Crystal, Symmetry, System, Theory, Nucleus-to-nucleus film thickness excluding hydrogen atoms [Å], Minimum interatomic distance excluding H atoms [Å]
SiGe, Pmma, "(100) surface, 7.9 Å film, hydrogen-capped", DFT-PBE, 5.941, 2.360
2H-SiC, -, "(101̄0) slab, hydrogen-terminated film, 10.7 Å thick", DFT (r2SCAN), 8.827, 1.869
SnSi₂Ge₃, #44, "(010) slab, hydrogen-terminated film, 6.0 Å thick", DFT (LDA), 4.182, 2.356
4H-Ge, P63/mmc, "(0001) surface, 6.7 Å film, hydrogen-capped", DFT-PBE, 4.039, 2.470